Task: estimate the PBEsol result for the (110) face of CrIrAl2 (Fm-3m) (8.5 Å slab).
Answer: avg. NN distance rNN 2.554 Å, height difference between the highest and lowest nuclei in the film 6.646 Å and minimum atomic pair distance r_min 2.502 Å

Q: What does PET-MAD-S 1.6 (machine-learned potential) give for TiTa2Ru4Al (P4/mmm)?
A: The lowest optical phonon frequency at Γ (imaginary shown as negative) is 61.57 cm⁻¹.

Task: estimate the HSE12 result for the (110) face of Sc3Rh2Pt (P4/mmm) (9.1 Å slab) (remark: doubtful: it includes the strain energy of another functional's geometry).
Answer: specific surface energy 1.59 J/m2

Q: What does PBEsol give for the (10-10) face of hP6-tungsten diboride (7.6 Å slab)?
A: The specific surface energy is 3.54 J/m2.

Task: estimate the SevenNet-l3i5 (machine-learned potential) result for the (010) face of Ti3Nb (Amm2) (9.5 Å slab) (remark: doubtful).
Answer: specific surface energy 1.50 J/m2

Q: What does PBEsol give for Mn_V (site 1 of 2) in V3Cr5 (Cmmm) (sublattice concentration 1/12)?
A: The substitution energy is -0.11 eV.

Task: estimate the MACE-MPA-0 (machine-learned potential) result for SrMg6AlIn (P4mm).
Answer: formation energy per atom -0.10 eV atom⁻¹

Q: What does LDA give for Bi substituting for Si (6-fold site) in Pt2Si3 (P63/mmc) (16.7% Bi)?
A: The density of states N(E) averaged over approximately EF ± 0.4 eV is 0.376 states/eV per atom.